Relaxed structures from a DFT study of these cases:
- S on Si's site with added H near the interface of Si3N4 on Si(001)
- S on Si's site near the interface of Si3N4 on Si(001)

They can include metastable forms and reference structures, such as a clean host or a free molecule. Learned potentials proposed many of the starting structures, and made any amorphous part.

A periodic cell (H19N72SSi162, charge +1), relaxed in r2SCAN:
254
Lattice="11.5491 0 0 0 11.5491 0 0.5542 0.4135 28.1478" pbc="T T T"
N 6.86 3.532 0.031
N 11.405 5.038 0.084
Si 6.575 8.95 0.07
N 6.57 10.639 0.146
H 0.102 6.006 0.257
N 4.036 3.952 0.467
N 4.162 0.233 0.592
Si 9.722 0.463 0.802
Si 9.933 4.562 0.985
Si 9.73 8.467 0.983
Si 2.478 3.475 1.148
Si 5.639 3.807 1.215
Si 2.814 7.737 1.335
Si 2.551 11.53 1.253
Si 5.652 11.421 1.429
Si 5.21 7.841 1.56
Si 9.973 2.377 2.22
Si 2.122 5.676 2.347
Si 9.774 6.394 2.381
Si 5.885 5.814 2.513
Si 9.634 10.212 2.486
Si 5.994 1.93 2.58
Si 2.161 9.647 2.587
Si 2.266 1.822 2.71
Si 5.716 9.684 2.944
Si 8.038 2.179 3.722
Si 0.183 6.067 3.707
Si 0.199 2.163 3.794
Si 7.874 6.062 3.772
Si 0.095 9.894 3.776
Si 3.964 5.784 3.889
Si 7.828 9.86 3.957
Si 4.147 1.948 4.054
Si 3.837 9.746 4.229
Si 0.177 4.124 5.114
Si 7.929 4.095 5.117
Si 0.158 7.936 5.149
Si 0.157 0.239 5.196
Si 7.889 0.289 5.219
Si 7.853 7.896 5.243
Si 4.043 3.942 5.301
Si 3.945 7.709 5.322
Si 4.003 0.141 5.488
Si 9.822 4.08 6.522
Si 9.797 0.201 6.598
Si 2.059 4.049 6.56
Si 6.017 4.05 6.557
Si 2.014 7.86 6.612
Si 5.929 7.852 6.596
Si 9.801 7.868 6.566
Si 2.011 0.224 6.677
Si 6.009 0.205 6.677
Si 9.801 2.173 7.917
Si 9.79 9.792 7.944
Si 2.033 2.171 7.976
Si 5.972 2.166 7.972
Si 2.046 5.947 7.958
Si 5.964 5.948 7.957
Si 9.802 5.958 7.958
Si 2.062 9.791 7.955
Si 5.967 9.775 7.961
Si 4.002 2.176 9.281
Si 7.896 2.174 9.317
Si 11.683 2.173 9.336
Si 4.003 5.983 9.276
Si 7.866 5.961 9.332
Si 11.713 5.951 9.347
Si 4.012 9.787 9.282
Si 7.869 9.754 9.337
Si 11.71 9.783 9.32
Si 4.01 0.198 10.562
Si 7.892 0.205 10.592
Si 11.697 0.205 10.612
Si 3.992 4.094 10.662
Si 7.854 4.073 10.742
Si 11.714 4.063 10.746
Si 7.851 7.841 10.747
Si 4.004 7.872 10.688
Si 11.727 7.872 10.707
Si 2.1 0.196 11.921
Si 5.937 0.196 11.892
Si 9.791 11.7 11.967
Si 2.127 4.127 12.095
Si 5.862 4.12 12.078
Si 9.793 4.091 12.085
Si 5.887 7.837 12.11
Si 9.811 7.834 12.059
Si 2.101 7.877 12.092
Si 2.135 2.102 13.278
Si 5.887 2.098 13.262
Si 9.778 2.084 13.27
Si 9.803 9.784 13.34
Si 2.088 9.889 13.337
Si 5.975 9.881 13.287
Si 9.829 5.977 13.517
Si 5.825 5.947 13.608
Si 2.105 5.994 13.568
Si 7.813 2.07 14.584
Si 11.739 2.053 14.592
Si 4.06 10.143 14.591
S 4.048 2.167 14.684
Si 7.876 9.768 14.668
Si 11.712 9.803 14.703
Si 7.863 5.928 14.808
Si 11.743 5.966 14.964
Si 3.904 6.04 15.136
Si 4.088 8.289 15.919
Si 7.866 11.732 15.936
Si 7.846 3.913 16.004
Si 11.668 11.751 16.003
Si 11.692 3.83 16.081
Si 7.806 7.872 16.101
Si 4.102 0.391 16.197
Si 11.833 8.009 16.243
H 9.604 9.812 17.153
Si 9.721 0.689 17.275
Si 9.741 3.191 17.266
Si 3.917 4.453 17.32
Si 9.74 8.322 17.317
Si 1.996 0.297 17.4
Si 6.037 3.504 17.382
Si 5.896 8.387 17.379
Si 2.361 8.705 17.38
Si 6.12 11.559 17.479
Si 1.74 3.349 17.754
N 6.016 9.943 18.137
N 2.139 10.289 18.236
H 7.586 1.368 18.468
N 1.601 1.674 18.493
N 2.774 7.418 18.517
N 5.648 7.222 18.646
H 6.347 6.484 18.715
N 6.766 0.898 18.841
N 9.758 3.983 18.885
N 6.65 4.27 18.935
N 1.237 4.565 18.94
H 11.582 7.207 18.895
H 6.656 9.907 18.935
N 3.959 4.997 19.258
Si 4.175 6.805 19.369
N 11.156 9.893 19.436
Si 9.94 11.154 19.414
Si 1.358 7.343 19.523
Si 9.838 8.714 19.632
Si 8.189 4.044 19.703
Si 11.264 4.246 19.775
Si 1.27 10.164 19.779
Si 0.779 1.375 20.071
Si 5.364 4.134 20.125
N 8.779 10.071 20.147
N 10.672 0.87 20.254
Si 2.374 4.867 20.265
Si 6.526 1.53 20.395
H 10.047 1.639 20.471
N 1.687 8.741 20.517
N 5.118 2.535 20.644
N 7.832 2.62 20.698
N 0.506 2.942 20.667
N 1.738 6.339 20.808
N 1.611 11.541 20.806
H 4.059 10.257 20.889
N 9.307 7.756 20.996
N 8.375 5.053 21.11
N 4.158 7.093 21.127
H 6.132 8.616 21.105
N 10.936 5.069 21.284
H 6.528 5.63 21.486
Si 2.599 7.721 21.517
N 5.731 5.005 21.559
Si 8.367 9.211 21.619
N 6.037 0.513 21.689
Si 9.586 6.155 21.7
N 3.098 4.335 21.752
N 6.638 9.191 21.776
N 4.004 10.368 21.903
Si 8.32 3.602 22.039
Si 11.258 3.496 22.068
Si 4.89 1.746 22.203
Si 4.297 5.647 22.181
Si 2.663 11.448 22.24
N 3.177 1.549 22.385
N 9.801 2.786 22.419
Si 5.709 10.516 22.387
H 11.605 8.799 22.53
Si 2.516 3.083 22.834
H 11.032 11.568 22.815
N 11.323 7.974 23.049
N 2.441 8.069 23.105
N 0.838 3.034 23.222
N 8.985 9.538 23.246
N 9.306 6.417 23.435
N 8 3.812 23.741
N 5.448 2.027 23.846
Si 9.836 8.084 23.846
N 2.107 10.819 23.81
N 10.905 11.523 23.826
N 8.232 0.938 23.884
Si 9.112 2.408 23.937
N 4.253 5.921 23.879
Si 1.123 7.419 23.921
N 1.384 5.774 24.055
N 6.066 10.788 24.076
Si 9.243 11.077 24.201
H 4.455 7.909 24.263
Si 2.684 9.231 24.328
N 3.11 3.527 24.354
Si 6.595 0.864 24.47
H 0.627 5.261 24.502
Si 8.411 5.33 24.506
Si 2.847 5.197 24.731
N 4.314 8.809 24.712
Si 11.993 2.737 24.849
Si 0.817 11.534 24.784
N 7.06 6.302 24.901
Si 5.512 5.639 25.018
N 10.29 2.505 25.098
Si 4.478 2.795 25.087
N 1.418 8.414 25.322
Si 5.562 9.744 25.353
N 1.311 1.483 25.536
N 10.112 8.393 25.568
N 5.245 4.144 25.797
N 11.962 4.093 25.889
N 8.824 10.832 25.876
N 9.135 4.89 26.033
N 6.581 1.002 26.212
N 11.919 10.701 26.154
N 3.932 1.732 26.328
Si 10.327 3.728 26.266
N 6.988 8.835 26.312
Si 11.683 9.025 26.271
Si 8.833 9.22 26.374
N 2.822 5.342 26.469
Si 6.776 7.073 26.461
N 5.193 6.528 26.559
N 4.738 10.569 26.564
Si 5.039 0.632 27.021
Si 2.313 1.72 26.952
Si 4.445 5.072 27.071
H 4.029 10.04 27.055
Si 8.011 11.937 27.051
Si 1.424 4.586 27.152
H 10.306 3.266 27.651
Si 8.59 5.082 27.699
N 7.791 6.578 27.708
Si 12.01 11.073 27.833
N 9.045 1.339 27.905
N 2.061 3.193 27.936
N 11.617 9.242 28.038
N 2.044 11.89 28.008
H 7.751 2.977 28.126
H 8.38 7.31 28.096
H 2.99 8.336 28.051
N 8.854 8.994 28.082

A periodic cell (H19N72SSi162, charge +3), relaxed in HSE06:
254
Lattice="11.5491 0 0 0 11.5491 0 0.5542 0.4135 28.1478" pbc="T T T"
N 6.865 3.519 0.031
Si 6.558 8.937 0.038
N 11.413 5.002 0.11
N 6.546 10.624 0.119
H 0.08 5.982 0.244
N 4.044 3.935 0.464
N 4.154 0.214 0.571
Si 9.709 0.445 0.796
Si 9.927 4.538 0.981
Si 9.718 8.461 0.963
Si 2.492 3.453 1.143
Si 5.645 3.788 1.21
Si 2.549 11.509 1.235
Si 2.822 7.709 1.339
Si 5.64 11.4 1.409
Si 5.214 7.819 1.554
Si 9.967 2.352 2.213
Si 2.13 5.644 2.337
Si 9.776 6.378 2.367
Si 5.892 5.792 2.506
Si 9.634 10.195 2.48
Si 5.993 1.902 2.571
Si 2.17 9.624 2.576
Si 2.273 1.793 2.701
Si 5.72 9.664 2.931
Si 8.04 2.141 3.717
Si 0.188 6.036 3.688
Si 0.203 2.13 3.778
Si 7.882 6.033 3.763
Si 0.102 9.863 3.759
Si 3.97 5.753 3.876
Si 7.832 9.83 3.95
Si 4.151 1.912 4.05
Si 3.842 9.718 4.219
Si 0.184 4.092 5.095
Si 7.936 4.061 5.104
Si 0.17 7.903 5.128
Si 0.17 0.204 5.179
Si 7.902 0.252 5.22
Si 7.863 7.864 5.234
Si 4.05 3.909 5.29
Si 3.953 7.677 5.305
Si 4.009 0.104 5.489
Si 2.064 4.012 6.544
Si 6.026 4.011 6.541
Si 9.834 4.037 6.503
Si 9.819 7.827 6.548
Si 9.821 0.155 6.592
Si 2.021 7.824 6.595
Si 5.936 7.815 6.58
Si 2.013 0.182 6.675
Si 6.019 0.164 6.674
Si 9.829 2.132 7.899
Si 2.051 5.91 7.939
Si 5.974 5.909 7.938
Si 9.825 5.914 7.938
Si 9.821 9.738 7.938
Si 2.038 2.136 7.964
Si 5.982 2.131 7.96
Si 2.063 9.743 7.951
Si 5.978 9.728 7.954
Si 4.007 2.131 9.265
Si 7.92 2.116 9.283
Si 11.698 2.134 9.34
Si 4.01 5.94 9.251
Si 7.885 5.916 9.298
Si 11.729 5.9 9.342
Si 4.017 9.738 9.269
Si 7.893 9.713 9.313
Si 11.727 9.711 9.346
Si 4.012 11.7 10.541
Si 7.913 0.159 10.571
Si 11.704 0.155 10.599
Si 3.987 4.056 10.64
Si 7.916 4.021 10.69
Si 3.997 7.816 10.672
Si 7.903 7.791 10.711
Si 11.741 7.782 10.75
Si 11.74 4.029 10.759
Si 2.107 11.679 11.901
Si 5.947 11.692 11.851
Si 5.904 4.014 11.982
Si 5.916 7.855 12.037
Si 9.8 11.654 11.955
Si 2.158 4.062 12.126
Si 9.812 4.058 12.093
Si 2.134 7.791 12.137
Si 9.807 7.771 12.103
Si 5.912 2.031 13.226
Si 9.814 2.045 13.248
Si 2.134 2.022 13.277
Si 9.793 9.748 13.34
Si 2.049 9.824 13.318
Si 5.992 9.851 13.274
Si 6.17 5.9 13.359
Si 9.829 5.91 13.586
Si 2.119 5.902 13.663
Si 7.845 2.006 14.534
Si 4.032 10.042 14.517
Si 11.745 2.01 14.607
S 4.04 2.094 14.622
H 5.049 5.629 14.629
Si 7.871 9.733 14.671
Si 11.691 9.773 14.706
Si 7.879 5.849 14.96
Si 11.741 5.925 15.023
Si 3.738 5.991 15.494
Si 7.867 11.711 15.919
Si 4.088 8.321 16.008
Si 11.603 11.715 16.018
Si 3.993 0.313 16.068
Si 7.821 3.729 16.076
Si 11.704 3.783 16.102
Si 7.763 7.889 16.156
Si 11.806 7.998 16.254
H 9.592 9.823 17.117
Si 9.671 0.678 17.308
Si 9.767 3.139 17.3
Si 9.725 8.338 17.329
Si 1.928 0.279 17.393
Si 2.308 8.726 17.396
Si 6.051 11.753 17.361
Si 3.924 4.269 17.509
Si 5.892 8.57 17.458
Si 6.174 3.227 17.711
Si 1.713 3.301 17.806
N 6.038 10.183 18.139
N 2.106 10.295 18.238
N 1.569 1.643 18.496
N 6.29 1.566 18.458
N 2.731 7.423 18.498
N 5.601 7.41 18.714
N 9.776 3.994 18.874
H 11.552 7.206 18.864
H 6.719 10.162 18.907
N 6.666 4.353 18.968
N 1.246 4.557 18.951
H 6.408 6.873 19.007
N 3.977 5.047 19.246
Si 4.133 6.872 19.379
N 11.131 9.897 19.424
Si 9.922 11.157 19.43
Si 1.319 7.346 19.515
Si 9.816 8.724 19.638
Si 8.226 4.073 19.709
Si 11.268 4.248 19.789
Si 1.24 10.176 19.788
Si 0.759 1.366 20.089
N 8.753 10.08 20.137
N 10.655 0.875 20.247
Si 6.424 1.681 20.238
Si 5.386 4.271 20.192
Si 2.364 4.893 20.282
H 10.038 1.623 20.544
N 1.649 8.741 20.497
N 7.815 2.63 20.631
N 5.094 2.691 20.686
N 0.503 2.94 20.667
N 1.701 6.351 20.8
N 1.59 11.541 20.811
H 4.028 10.327 20.856
N 9.287 7.761 20.987
H 6.139 8.689 21.025
N 8.385 5.053 21.114
N 4.105 7.119 21.123
N 10.93 5.064 21.287
N 5.991 0.558 21.5
Si 2.549 7.737 21.516
N 5.742 5.138 21.602
H 6.52 5.782 21.563
Si 8.354 9.219 21.626
Si 9.588 6.163 21.715
N 6.627 9.227 21.734
N 3.1 4.376 21.752
N 3.995 10.405 21.872
Si 8.313 3.585 22.021
Si 11.246 3.49 22.07
Si 4.887 1.779 22.167
Si 4.261 5.702 22.21
Si 2.658 11.471 22.243
N 3.172 1.578 22.341
Si 5.704 10.57 22.31
N 9.788 2.755 22.378
H 11.591 8.79 22.548
Si 2.511 3.103 22.823
H 11.024 11.566 22.813
N 11.307 7.951 23.039
N 2.413 8.083 23.098
N 0.835 3.05 23.215
N 8.979 9.536 23.236
N 9.287 6.42 23.433
N 8.008 3.802 23.715
N 5.447 2.019 23.809
Si 9.825 8.081 23.846
N 2.097 10.838 23.798
N 10.894 11.525 23.82
N 8.229 0.937 23.864
Si 9.116 2.4 23.918
N 4.225 5.943 23.898
Si 1.11 7.422 23.932
N 6.063 10.813 24.005
N 1.378 5.78 24.078
H 4.433 7.919 24.246
Si 9.236 11.076 24.195
N 3.106 3.529 24.342
Si 2.67 9.25 24.317
Si 6.596 0.87 24.454
H 0.625 5.27 24.533
Si 8.398 5.321 24.499
N 4.304 8.83 24.673
Si 12.001 2.746 24.846
Si 2.837 5.193 24.751
Si 0.804 11.543 24.779
N 7.045 6.289 24.889
Si 5.496 5.637 25.02
N 10.296 2.523 25.067
Si 4.473 2.783 25.068
N 1.405 8.436 25.309
Si 5.565 9.76 25.296
N 1.31 1.485 25.527
N 10.104 8.401 25.555
N 5.231 4.136 25.778
N 11.962 4.091 25.896
N 8.806 10.829 25.86
N 9.125 4.883 26.019
N 11.901 10.713 26.147
N 6.577 0.999 26.189
N 3.93 1.721 26.308
Si 10.322 3.728 26.257
N 6.983 8.83 26.282
Si 11.667 9.039 26.26
Si 6.769 7.066 26.448
Si 8.82 9.219 26.361
N 2.819 5.326 26.483
N 4.748 10.568 26.52
N 5.189 6.512 26.556
Si 2.316 1.708 26.945
Si 5.04 0.621 27.002
H 4.041 10.027 26.995
Si 7.999 11.928 27.04
Si 4.445 5.053 27.069
Si 1.426 4.563 27.166
H 10.277 3.238 27.636
Si 8.583 5.075 27.688
N 7.785 6.573 27.696
Si 11.999 11.07 27.828
N 9.032 1.317 27.905
N 2.072 3.173 27.938
N 11.602 9.246 28.021
N 2.035 11.879 27.998
H 7.763 2.967 28.125
H 8.379 7.305 28.074
H 2.998 8.306 28.057
N 8.84 8.988 28.064

A periodic cell (H19N72SSi162, charge +2, net moment 1 μB), relaxed in HSE06:
254
Lattice="11.5491 0 0 0 11.5491 0 0.5542 0.4135 28.1478" pbc="T T T"
N 6.868 3.521 0.026
Si 6.558 8.938 0.038
N 11.41 5.004 0.107
N 6.545 10.625 0.114
H 0.089 5.978 0.255
N 4.048 3.933 0.461
N 4.157 0.216 0.569
Si 9.709 0.445 0.796
Si 9.926 4.543 0.981
Si 9.717 8.462 0.963
Si 2.495 3.453 1.141
Si 5.649 3.789 1.209
Si 2.551 11.509 1.233
Si 2.831 7.708 1.335
Si 5.643 11.401 1.408
Si 5.221 7.818 1.556
Si 9.971 2.355 2.21
Si 2.138 5.645 2.336
Si 9.78 6.381 2.368
Si 5.899 5.792 2.507
Si 9.639 10.195 2.479
Si 6 1.903 2.569
Si 2.179 9.622 2.571
Si 2.28 1.794 2.697
Si 5.728 9.666 2.93
Si 8.047 2.143 3.717
Si 0.198 6.038 3.685
Si 0.213 2.137 3.769
Si 7.889 6.033 3.766
Si 0.113 9.862 3.751
Si 3.977 5.754 3.878
Si 4.158 1.914 4.048
Si 7.84 9.831 3.951
Si 3.85 9.718 4.217
Si 0.197 4.094 5.092
Si 7.948 4.061 5.107
Si 0.183 7.904 5.124
Si 0.19 0.208 5.161
Si 7.917 0.254 5.22
Si 7.874 7.865 5.236
Si 4.061 3.911 5.291
Si 3.964 7.679 5.307
Si 4.021 0.106 5.484
Si 2.075 4.014 6.545
Si 6.037 4.013 6.544
Si 9.851 4.039 6.502
Si 9.836 7.827 6.546
Si 9.853 0.159 6.572
Si 2.032 7.825 6.596
Si 5.948 7.817 6.583
Si 2.024 0.185 6.669
Si 6.03 0.166 6.669
Si 9.857 2.125 7.887
Si 2.066 5.912 7.943
Si 5.989 5.91 7.942
Si 9.842 5.915 7.938
Si 2.08 9.748 7.949
Si 9.858 9.752 7.917
Si 2.053 2.135 7.963
Si 6 2.128 7.959
Si 5.997 9.734 7.951
Si 4.022 2.133 9.262
Si 7.951 2.113 9.265
Si 11.716 2.137 9.345
Si 0.196 5.9 9.349
Si 4.024 5.942 9.257
Si 7.906 5.918 9.299
Si 4.032 9.74 9.266
Si 7.936 9.731 9.279
Si 0.2 9.709 9.351
Si 4.026 11.701 10.54
Si 7.929 0.161 10.561
Si 11.718 0.155 10.605
Si 4.012 4.052 10.641
Si 7.935 4.002 10.671
Si 4.026 7.824 10.674
Si 7.94 7.828 10.67
Si 0.213 4.031 10.772
Si 0.221 7.78 10.764
Si 5.962 11.698 11.85
Si 2.122 11.676 11.908
Si 5.945 4.037 11.955
Si 5.983 7.866 11.978
Si 9.809 11.657 11.959
Si 2.188 4.071 12.14
Si 9.82 4.064 12.089
Si 9.819 7.769 12.095
Si 2.169 7.77 12.157
Si 5.924 2.054 13.201
Si 2.148 2.023 13.281
Si 9.819 2.052 13.251
Si 6.168 5.933 13.268
Si 9.797 9.745 13.338
Si 2.062 9.815 13.32
Si 5.995 9.842 13.256
Si 9.825 5.912 13.592
Si 2.178 5.891 13.708
Si 7.841 2.017 14.533
Si 4.043 10.011 14.527
Si 11.751 2.014 14.611
S 4.048 2.084 14.622
Si 7.867 9.731 14.666
Si 11.696 9.768 14.705
H 5.08 5.563 14.874
Si 7.841 5.857 14.896
Si 11.754 5.923 15.004
Si 3.771 5.931 15.579
Si 7.857 11.714 15.909
Si 4.067 8.284 16.02
Si 11.6 11.713 16.014
Si 3.988 0.298 16.064
Si 7.792 3.754 16.065
Si 11.7 3.79 16.107
Si 7.741 7.875 16.139
Si 11.802 7.987 16.252
H 9.58 9.816 17.12
Si 9.662 0.685 17.296
Si 9.745 3.152 17.285
Si 9.707 8.326 17.31
Si 1.919 0.272 17.398
Si 2.298 8.726 17.403
Si 6.042 11.753 17.357
Si 3.878 4.281 17.528
Si 5.876 8.569 17.454
Si 6.138 3.237 17.703
Si 1.705 3.291 17.818
N 6.038 10.183 18.138
N 2.095 10.292 18.254
N 1.546 1.629 18.506
N 6.274 1.569 18.456
N 2.718 7.44 18.529
N 5.593 7.419 18.729
N 9.76 3.995 18.873
H 11.536 7.21 18.88
H 6.742 10.16 18.885
N 6.647 4.354 18.971
N 1.233 4.553 18.965
H 6.395 6.864 19.002
N 3.959 5.054 19.273
Si 4.124 6.879 19.387
N 11.117 9.895 19.422
Si 9.908 11.153 19.415
Si 1.303 7.354 19.53
Si 9.805 8.717 19.621
Si 8.209 4.074 19.704
Si 11.252 4.243 19.789
Si 1.224 10.174 19.794
Si 0.736 1.358 20.09
N 8.737 10.073 20.124
Si 6.408 1.684 20.229
Si 5.369 4.274 20.193
N 10.633 0.861 20.256
Si 2.353 4.9 20.287
H 10.014 1.616 20.533
N 1.621 8.746 20.524
N 7.8 2.631 20.632
N 5.08 2.693 20.689
N 0.478 2.93 20.669
N 1.686 6.354 20.814
N 1.571 11.539 20.823
H 4.013 10.317 20.859
N 9.281 7.761 20.985
H 6.14 8.708 21.003
N 8.371 5.053 21.113
N 4.095 7.122 21.136
N 10.917 5.061 21.29
N 5.981 0.56 21.499
Si 2.538 7.738 21.523
N 5.729 5.133 21.611
H 6.505 5.78 21.567
Si 8.348 9.219 21.615
Si 9.576 6.161 21.71
N 6.62 9.228 21.732
N 3.083 4.378 21.763
N 3.985 10.405 21.874
Si 8.3 3.585 22.018
Si 11.232 3.487 22.069
Si 4.876 1.779 22.165
Si 4.249 5.703 22.212
Si 2.646 11.471 22.242
N 3.162 1.577 22.348
Si 5.696 10.572 22.304
N 9.774 2.756 22.381
H 11.589 8.774 22.527
Si 2.499 3.103 22.825
H 11.019 11.567 22.811
N 11.304 7.952 23.044
N 2.409 8.079 23.108
N 0.823 3.051 23.217
N 8.972 9.538 23.23
N 9.278 6.423 23.43
N 7.997 3.804 23.716
N 5.439 2.02 23.809
Si 9.819 8.083 23.84
N 2.091 10.837 23.802
N 10.888 11.526 23.818
N 8.222 0.938 23.864
Si 9.105 2.403 23.918
N 4.216 5.943 23.903
Si 1.104 7.423 23.938
N 6.056 10.813 24.002
N 1.369 5.782 24.089
H 4.427 7.92 24.248
Si 9.229 11.076 24.189
N 3.095 3.527 24.347
Si 2.664 9.25 24.32
Si 6.589 0.87 24.451
H 0.614 5.27 24.539
Si 8.391 5.324 24.495
N 4.299 8.829 24.679
Si 11.993 2.744 24.847
Si 2.83 5.192 24.754
Si 0.797 11.542 24.779
N 7.038 6.289 24.888
Si 5.489 5.637 25.019
N 10.287 2.523 25.068
Si 4.466 2.783 25.066
N 1.401 8.436 25.316
Si 5.561 9.761 25.294
N 1.303 1.484 25.528
N 10.098 8.402 25.552
N 5.227 4.135 25.777
N 11.956 4.086 25.902
N 8.801 10.828 25.855
N 9.122 4.889 26.015
N 11.893 10.714 26.147
N 6.574 1 26.186
N 3.927 1.719 26.306
Si 10.314 3.728 26.256
N 6.98 8.83 26.28
Si 11.66 9.04 26.26
Si 6.765 7.066 26.447
Si 8.816 9.219 26.358
N 2.816 5.325 26.486
N 4.747 10.57 26.519
N 5.186 6.511 26.557
Si 2.313 1.707 26.944
Si 5.039 0.622 27.001
H 4.041 10.028 26.997
Si 7.998 11.928 27.036
Si 4.443 5.051 27.07
Si 1.423 4.561 27.169
H 10.259 3.239 27.634
Si 8.584 5.079 27.685
N 7.783 6.575 27.692
Si 11.997 11.07 27.827
N 9.032 1.314 27.902
N 2.072 3.171 27.938
N 11.6 9.246 28.02
N 2.036 11.876 27.996
H 7.766 2.969 28.121
H 8.375 7.308 28.072
H 3.008 8.305 28.053
N 8.839 8.989 28.061
